Computed values

Formula & Symmetry & Case & Functional & Remark & Result \\
\hline
the first intermediate in the aqueous cleavage of the Si-Ge bond of SiH(GeH3)(SiH3)-GeH3 (a cluster model of SiGe) by HF & - & 3 further explicit waters, etchant at 1 mol/L, associative path; at this point: adduct & B3LYP-D4/C-PCM & - & Si(central)–Ge(leaving) bond length 2.392 angstrom; silicon–fluorine distance in the new bond 1.878 angstrom; angle between the newly formed bond and the leaving-group bond 92 degrees \\
the gas-phase dissociative ionization e⁻ + AlMe(hfac) → Al(hfac) + CH3⁺ + 2 e⁻ & - & hfac: hexafluoroacetylacetonato & B2GP-PLYP-D3(BJ)//ωB97X-D3(BJ) & not checked against measurements & thermochemical reaction threshold ΔE(0 K) 12.73 eV \\
the gas-phase ion-pair formation e⁻ + AsOF → AsF⁺ + O⁻ + e⁻ & - & - & B2GP-PLYP-D3(BJ)//ωB97X-D3(BJ) & not checked against measurements & thermochemical reaction threshold ΔE(0 K) 13.43 eV \\
bare (10$\bar{1}$0) face of AlN & - & surface Al atom (bonded to 3 N, and to N of the adsorbate; level with the adsorbate-free surface's top heavy atom) beside intact adsorbed pyridine, adsorbed at a surface density of 1.08 × 10¹⁴ per cm² & HSE06 ΔSCF on r2SCAN+rVV10 geometries & its lab check passed, but had no case like this & aluminum 2p3/2 core-electron binding energy shift (ΔCEBE) from the same level in the substrate 0.46 eV \\
dissociation of HfOI into HfI and O in the gas phase & - & - & B2GP-PLYP-D3(BJ)//ωB97X-D3(BJ) & not checked against measurements; spin-contaminated & bond dissociation energy at 0 K 7.83 eV \\
gas-phase reaction Ir(cod)Cp → Ir(cyclo[CH2CH2CHCHCH2CHCHCH])Cp + H & - & cod: 1,5-cyclooctadiene & ωB97M-V//PBE0-D3(BJ) & not checked against measurements & Δ$_{r}$H(298 K) 384.1 kJ mol⁻¹ \\
CH$_{2}$CHCHCO on the (111) surface of rhodium & - & - & rev-vdW-DF2 & this method missed its lab check on binding energies & harmonic-oscillator adsorption free energy at 10 Pa, 200 °C -1.50 eV; harmonic-oscillator adsorption free energy at 10 Pa, 300 °C -1.19 eV; harmonic-oscillator adsorption free energy at 10 Pa, 400 °C -0.88 eV \\
amorphous Al$_{2}$O$_{3}$ surface bearing 7.2 OH groups per nm² & - & Mo(CO)6 adsorbed on a full inhibitor layer of pivalic acid (bound by tBuCOOH + OH* → C5H9O2* + H2O; 3.6 per nm²), surface cell area 1.11 nm² & HSE06-D3(BJ)//r2SCAN+rVV10 & not checked against measurements; one patch of a glass that a learned potential made; the slab has a lower form & ΔE$_{ads}$ for the molecularly adsorbed state (negative = stable) -0.40 eV \\
zinc-blende Si$_{0.5}$Ge$_{0.5}$ & F$\bar{4}$3m & C$_{\mathrm{i}}$ center, an ordered alloy, charge +1, spin 1/2, about C2v symmetry, nucleus: Si with 1 C at 1.84 Å and 3 Ge at 2.38 to 2.52 Å, 1.84 Å from the atom with the most spin, mean of 2 alike & HSE06 hybrid DFT & sensitive to the k-mesh; rough, as it's sensitive to the k-mesh; the isotropic part lacks core polarization & ²⁹Si isotropic hyperfine coupling constant 33.7 MHz; axial component b of the ²⁹Si hyperfine tensor (A∥ = a + 2b) -0.66 MHz \\
the aqueous cleavage of the Si-N bond of Si(OH)2-NH in the ring Si(OH)2NH(SiH2NH)2 (a cluster model of silicon nitride) by acid hydrolysis with H3O⁺ & - & 3 further explicit waters, etchant at 1 mol/L, associative path & ωB97M-V/SMD//B3LYP-D4 & this method missed its lab check; the change with temperature is unreliable; ωB97M-V's Si-N barriers are far below those from measured etch rates & ΔG‡(80 °C, largest rise from reactants or any earlier minimum) 58.0 kJ mol⁻¹; log₁₀(k$_{TST}$/s⁻¹) per bond (80 °C, [etchant] = 1 M) 4.3; ΔG‡(160 °C, largest rise from reactants or any earlier minimum) 77.2 kJ mol⁻¹; log₁₀(k$_{TST}$/s⁻¹) per bond (160 °C, [etchant] = 1 M) 3.7 \\
wurtzite AlN with Ca on 8.33% of the cation sites and Zr on 8.33% of the cation sites & - & stress-free, one quasi-random Al40Ca4Zr4N48 cell, uniform polarization reversal through the layered hexagonal structure & HSE06 on r2SCAN+rVV10 geometries & - & computed E$_{gap}$ (at the transition state) 2.9 eV \\
HNEtMe adsorbed on bare Cu(111) & - & coverage 1.14 per nm², intact & rev-vdW-DF2 & - & shortest interfacial N-Cu bond, adsorbate N to substrate Cu 2.16 angstrom \\